| formula | symmetry | case | theory | remark | result |
|---|---|---|---|---|---|
| amorphous indium-gallium oxide (1:1 In:Ga) | - | Ga atom (bonded to 4 O; 3.02 Å from the defect) at an O vacancy (charge +2; the missing O was bonded to 1 In and 2 Ga; nearest metals Ga at 2.1 Å, In at 2.3 Å, Ga at 2.4 Å, Ga at 3.0 Å and In at 3.5 Å) | LAK on r²SCAN geometries | such values missed their lab check; a learned potential made the glass | quadrupole coupling C_Q of ⁷¹Ga 9.9 MHz |
| hydroxylated (0001) surface of α-quartz SiO2 (geminal silanols, 9.7 OH/nm²) | - | ordered monolayer of the silanetriol C7H10O3Si (O-H* + R-Si(OH)3 → O-Si(OH)2R* + H2O, R = benzyl) | BEEF-vdW on rev-vdW-DF2 geometries | this kind of calculation missed its lab check; the silanes aren't cross-linked; at one density or more, includes a rearrangement of the surface | packing density with the lowest energy per molecule (out of 3.25 and 4.87) 3.25 molecules/nm² |
| gas-phase silylation reaction VCl4 + SiH4 → V(SiH3)Cl3 + HCl | - | - | CCSD(T)//ωB97X-D3(BJ) | not checked against measurements; its basis overbinds saddles with such heavy atoms, so the barrier is probably too low | activation enthalpy at 298 K (from separated reactants, doublet path) 158.6 kJ/mol |
| zinc oxide (ZnO) | - | substitutional Li on the Zn site adjacent to substitutional Li on the Zn site, charge -1, spin 1/2, about C1 symmetry, nucleus: O with 3 Zn at 1.93 to 1.94 Å and 1 Li at 1.95 Å, 3.0 Å from the atom with the most spin | PBEsol on HSE06 geometries | - | isotropic ¹⁷O hyperfine coupling a -4.09 MHz; axial ¹⁷O hyperfine coupling b (A∥ = a + 2b) -9.04 MHz; quadrupole coupling eQVzz/h of ¹⁷O 2.24 MHz; net spin on the atom (in its Voronoi cell) 0.055 electrons |
| amorphous In-Ga oxide (In:Ga = 1:5) | - | O atom (bonded to 1 In and 2 Ga; 3.66 Å from the defect) at interstitial H (charge -1; as a hydroxyl; nearest metals Ga at 2.3 Å, Ga at 2.5 Å, Ga at 2.6 Å, Ga at 2.7 Å and Ga at 2.9 Å) | LAK on r²SCAN geometries | such values missed their lab check; a learned potential made the glass; metals trap two of the electrons, and in HSE06 such forms are almost never as stable as charge +1; includes a lasting rearrangement of the glass | quadrupole coupling C_Q of ¹⁷O 4.79 MHz |
| one adsorbed B atom on an Ta(100) substrate | - | - | r²SCAN+rVV10 | not checked against measurements | adsorption energy from the free atom (negative if bound) -7.598 eV |
| cobalt disilicide (CoSi2) | #225 | cleavage along a (111) plane doped with S at Si sites, fluorite-type structure, 2.05 S per nm² or 1 per 4 primitive cells of the plane, neutral cell, cut between atomic planes 1.53 Å apart, with Si outermost on both sides | RPBE on rescaled r²SCAN geometries | not checked against measurements | change in the rigid work of separation per S atom (from the pure crystal's) -1.80 eV; peak traction (in rigid separation, estimated at r2SCAN's peak opening) 21.7 GPa; relative change in the peak traction (from the pure crystal's, estimated at r2SCAN's peak opening) -13.7 % |
| the reactant complex of the gas-phase silylation Hf(N(CH3)2)3Cp + SiH4 → Hf(N(CH3)2)2(SiH3)Cp + HN(CH3)2 | - | singlet | r²SCAN-D4//ωB97X-D3(BJ) | not checked against measurements | enthalpy at 298 K relative to the separated reactants -3.4 kJ/mol |
| near-interface Si dangling-bond defect backed by one Si and two O in SiO2 on Si(001) (model 2) | - | 0.9 Å into the amorphous SiO2 from interface 1, total charge +1, reaction: Si-H → bare Si + H on a nearby anion | HSE06 hybrid DFT | one path at one site in one model; this method missed its lab check | reverse barrier 0.17 eV |
| wurtzite GaN with Ca on 16.7% of the cation sites and Si on 16.7% of the cation sites | - | (0001) film at +2% biaxial strain, one quasi-random Ga32Ca8Si8N48 cell, uniform polarization reversal through the layered hexagonal structure | DFT-LDA | the same calculation in r2SCAN+rVV10 missed its lab check; real films switch at far lower fields | intrinsic coercive field from the path's steepest slope (forward) 34.9 MV/cm; intrinsic coercive field from the path's steepest slope (backward) 35.9 MV/cm |
| reaction CH3OH* → CH3* + OH* on Ru(10-15) precovered with 0.6 cymene per nm² | - | 1.69 nm² cell, cymene: p-cymene | r²SCAN+rVV10//rev-vdW-DF2 | the same calculation in rev-vdW-DF2 missed its lab check on clean surfaces' barriers; the search may have missed a lower arrangement of the layer; the clean surface was searched harder than the layer; the clean surface's cell may differ in width | energy of the transition state less that on the clean surface, both relative to the gas 0.53 eV |
| amorphous oxide with a metal composition of In:Ga:Zn = 2:1:2 | - | O atom (bonded to 1 In and 3 Zn; 2.76 Å from the defect) at interstitial H (charge -1; as H on metal; nearest metals In at 1.8 Å, In at 2.0 Å, Zn at 2.4 Å, Zn at 2.7 Å and In at 3.2 Å) | LAK on r²SCAN geometries | such values missed their lab check; a learned potential made the glass; usually not the lowest form at this charge; the sign means little, as η is near 1 | quadrupole coupling C_Q of ¹⁷O -1.55 MHz |